r2SCAN+rVV10 predicts that adsorbed C2H6 on Si(111):CH3 with every surface Si site bearing one CH3 (associative (non-dissociative) adsorption at 0.87 nm⁻²) has a shortest nonbonded distance from adsorbate H to surface H of 2.45 Å, a largest change in C-H bond length on adsorption of 0.001 Å and a largest change in C-C bond length on adsorption of 0.000 Å.